- CdZnSe2 (P-4m2): MS2 volume 26 Å³ per atom